Crystal & System & Method & Remark & Film thickness from the topmost atom of the uncoated substrate to the topmost atom of the monolayer, ignoring hydrogen [Å] \\
\hline
pristine Pt(111) & ordered monolayer of the phosphonic acid C7H9O3P (R-PO(OH)2 → RPO3H* + ½ H2, R = benzyl), molecules packed at 3.75 per nm², 1 to a cell & rev-vdW-DF2 & this kind of calculation missed its lab check; includes a rearrangement of the surface & 7.2 \\
bare rutile TiO$_{2}$(110) & ordered monolayer of the phosphonic acid C11H26NO3P (R-PO(OH)2 → RPO3H* + H*, R = 11-aminoundecyl, H* on a surface anion), molecules packed at 3.49 per nm², 2 to a cell & rev-vdW-DF2 & this kind of calculation missed its lab check; sensitive to the slab's thickness; protons moved, so the layer isn't quite the equation's product & 11.3 \\
clean GaN(10$\bar{1}$0) & ordered monolayer of the thiol C2H6S (R-SH → RS* + H*, R = ethyl, H* on a surface anion), molecules packed at 2.43 per nm², 2 to a cell & rev-vdW-DF2 & this kind of calculation missed its lab check & 3.3 \\
hydroxylated monoclinic HfO$_{2}$ ($\bar{1}$11) carrying terminal OH at 2.3 nm⁻² and bridging OH at 2.3 nm⁻² & ordered monolayer of the silanetriol C18H40O3Si (O-H* + R-Si(OH)3 → O-Si(OH)2R* + H2O, R = octadecyl), molecules packed at 2.29 per nm², 1 to a cell & rev-vdW-DF2 & this kind of calculation missed its lab check; the silanes aren't cross-linked; protons moved, so the layer isn't quite the equation's product; includes a rearrangement of the surface & 10.4 \\
bare TiN(100) & ordered monolayer of the alcohol C4H10O (R-OH → RO* + ½ H2, R = butyl), 3.2 molecules per nm², 2 per cell & rev-vdW-DF2 & this kind of calculation missed its lab check & 3.8 \\
clean RuO$_{2}$(110) & ordered monolayer of the alcohol C12H26O (R-OH → RO* + H*, R = dodecyl, H* on a surface anion), molecules packed at 5.1 per nm², 2 to a cell & rev-vdW-DF2 & this kind of calculation missed its lab check; r2SCAN+rVV10's magnetism here may be an artefact; protons moved, so the layer isn't quite the equation's product; without spin, though the layer may be magnetic & 15.4 \\
pristine Ni(111) & ordered monolayer of the thiol C11H25NS (R-SH → RS* + ½ H2, R = 11-aminoundecyl), molecules packed at 4.81 per nm², 1 to a cell & rev-vdW-DF2 & this kind of calculation missed its lab check & 14.2 \\
H-saturated diamond(111) with a single H bonded to each surface C atom & ordered monolayer of the alkyne C10H18 (C-H* + R-C≡CH → C-CH=CHR*, R = octyl), molecules packed at 5.21 per nm², 2 to a cell & rev-vdW-DF2 & this kind of calculation missed its lab check & 12.0 \\
pristine Rh(111) & ordered monolayer of the carboxylic acid C12H24O3 (R-COOH → RCOO* + ½ H2, R = 11-hydroxyundecyl), molecules packed at 5.36 per nm², 1 to a cell & rev-vdW-DF2 & this kind of calculation missed its lab check & 17.5 \\
pristine Al(111) & ordered monolayer of the alkyne C12H5F17 (R-C≡CH → RCC* + ½ H2, R = 1H,1H,2H,2H-perfluorodecyl), molecules packed at 3.63 per nm², 1 to a cell & rev-vdW-DF2 & this kind of calculation missed its lab check & 16.4 \\
clean RuAl(110) & ordered monolayer of the carboxylic acid C12H24O3 (R-COOH → RCOO* + ½ H2, R = 11-hydroxyundecyl), molecules packed at 5.32 per nm², 2 to a cell & rev-vdW-DF2 & this kind of calculation missed its lab check; r2SCAN+rVV10's magnetism here may be an artefact & 16.5 \\
clean monoclinic ZrO$_{2}$(001) & ordered monolayer of the phosphonic acid C18H39O3P (R-PO(OH)2 → RPO3H* + H*, R = octadecyl, H* on a surface anion), molecules packed at 3.73 per nm², 1 to a cell & rev-vdW-DF2 & this kind of calculation missed its lab check; includes a rearrangement of the surface & 17.2 \\
4H-SiC(0001), with one OH on each top Si atom & ordered monolayer of the silanetriol C6H7F9O3Si (O-H* + R-Si(OH)3 → O-Si(OH)2R* + H2O, R = 1H,1H,2H,2H-perfluorohexyl), molecules packed at 2.44 per nm², 1 to a cell & rev-vdW-DF2 & this kind of calculation missed its lab check; on the hexagonally stacked one of this polytype's two terraces; the silanes aren't cross-linked & 7.4 \\
bare Ag(111) & ordered monolayer of the phosphonic acid C6H2F5O3P (R-PO(OH)2 → RPO3H* + ½ H2, R = pentafluorophenyl), 3.97 molecules per nm², 2 per cell & rev-vdW-DF2 & this kind of calculation missed its lab check & 8.7 \\
bare rutile SnO$_{2}$(110) & ordered monolayer of the carboxylic acid C19H38O2 (R-COOH → RCOO* + H*, R = octadecyl, H* on a surface anion), molecules packed at 4.66 per nm², 2 to a cell & rev-vdW-DF2 & this kind of calculation missed its lab check; sensitive to the slab's thickness; not every molecule is bonded to the surface; protons moved, so the layer isn't quite the equation's product & 20.2 \\